DFT results

A (110)-oriented surface of Nb₂O₅ (niobia) in #65 was studied in r2SCAN, where its specific surface energy equals 0.65 J m⁻².
Pr₂C₂Te in #15 was studied in r2SCAN, where its formation energy equals -0.90 eV atom⁻¹.
Within r2SCAN, SrVSe₃ in #4 is found to have a density ρ of 4.97 g cm⁻³, an energy relative to competing phases of 117 meV per atom and an energy of cohesion of 4.16 eV atom⁻¹.
Sr₃(SH)₄S in #5 was studied in r2SCAN+rVV10, where its density ρ equals 2.49 g cm⁻³, its energy relative to competing phases equals 88 meV per atom and its energy of cohesion equals 3.78 eV atom⁻¹.
Within G0W0@r2SCAN (with r2SCAN's spin-orbit coupling added), ordered In₀.₅Al₀.₅Sb in #115 is found to have a smallest direct bandgap in single-shot GW (G₀W₀) with spin–orbit effects of 1.17 eV and a calculated G₀W₀+SOC gap difference E_g(direct) − E_g(fundamental) of 0.00 eV.
Within a learned potential, in random cells that it relaxed and DFT didn't, Cu2CdGeTeS3 in Cm (pair: S Te) is found to have an ordering energy ΔE_ord from a machine-learned interatomic potential, in cells optimised with that potential and not with DFT of 4 meV per atom.
Within r2SCAN+rVV10, NaSn₄Se₅ in #87 is found to have an average volume per atom of 25.8 Å³/atom.
Within r2SCAN+rVV10, Reuss's bound at 300 K, ZrOTe in #129 is found to have a B_R (300 K, r2SCAN) of 34.1 GPa.
Within r2SCANh, rhombohedral BFO is found to have a formation energy of -1.53 eV atom⁻¹.
Within r2SCAN, La₂Pd₃Al₂ in #63 is found to have a phonon-limited resistivity at 300 K along the most conductive direction (r2SCAN) of 39.44 μΩ-cm.
Within r2SCAN+rVV10, a (010)-oriented surface of SrGa₄Se₇ in #7 is found to have an ionization potential of 6.01 eV.
When In2O3 (Ia-3) is measured, the refractive index is 1.95 (at 1250 nm). rhombohedral indium sesquioxide was studied in r2SCANh, of the electrons alone, at long wavelengths, where its Δn equals 0.051 and its n equals 2.044.
Within r2SCAN, PrFe₄B₄ in #86 is found to have a K_0 of 156 GPa.
Bi₂Sn₃Te₆ in #166 was studied in r2SCAN+U, where its shear modulus of elasticity equals 18 GPa and its E equals 44 GPa.
ordered In₀.₅Al₀.₅O in #166 was studied in r2SCAN+rVV10, where its net spin moment equals 0.00 μB/atom.
Ta3AlB8 in P6/mmm was studied in r2SCAN, where its average volume per atom equals 9.0 Å³/atom.
Within r2SCAN, eta-phase (Nb₃Ni₂Si) is found to have a density ρ of 8.12 g cm⁻³, an energy relative to competing phases of 56 meV per atom, an energy of cohesion of 5.97 eV atom⁻¹ and a density of states at the Fermi energy of 0.71 per eV per atom.
Within r2SCAN, Mg₅FeRh₆ in #71 is found to have a hyperbolic window width ΔE of 0.00 eV, a chroma of 1, a CIELAB lightness of 80.7, a color coordinate a* of 0.00, a yellowness (b*) of 1 and a smallest eigenvalue of the plasma frequency tensor of 4.43 eV.
CaAg₂SnS₄ in #111 was studied in r2SCAN, where its κ_lat along the a axis at 300 K from the phonon Boltzmann equation in r2SCAN equals 0.78 W/mK, its b-axis lattice thermal conductivity at 300 K from the Boltzmann transport equation with r2SCAN equals 0.78 W/mK, its c-axis κ_lat at 300 K from first-principles Boltzmann transport (r²SCAN) equals 0.57 W/mK, its phonon mean free path at which the normalized cumulative κ_L reaches 0.5 (BTE with r2SCAN, T = 300 K) equals 4.0 nm, its r2SCAN-BTE orientationally averaged lattice thermal conductivity at 300 K in the isotopically pure limit equals 0.71 W/mK and its Γ_4ph/Γ_total of heat-carrying phonons at 300 K (r2SCAN, BTE) equals 37.1 %.
Within r2SCAN, CdZn4Se4S in Imm2 is found to have a phonon thermal conductivity κ_ph in the direction where it is highest, from the Boltzmann equation with r2SCAN at 300 K of 11.04 W/mK and a κ_L(isotopically pure)/κ_L(natural) − 1 (r2SCAN, 300 K) of 3.15 %.
CsTl₄Sb₂ in #166 was studied in r2SCAN+rVV10, from the Fermi surface, where its average plasma frequency ω_p equals 3.41 eV.
Within r2SCAN, SrCaGa₄O₈ in #44 is found to have a density ρ of 4.70 g cm⁻³, an energy relative to competing phases of 12 meV per atom and an energy of cohesion of 5.16 eV atom⁻¹.
Within r2SCAN, BaIrIn₄ in #51 is found to have a density ρ of 8.51 g cm⁻³, an energy relative to competing phases of 2 meV per atom, an energy of cohesion of 3.61 eV atom⁻¹ and a density of states at the Fermi energy of 0.29 per eV per atom.
Within HSE06, Zn₄OSe₃ in #215 is found to have a formation energy of -0.92 eV atom⁻¹.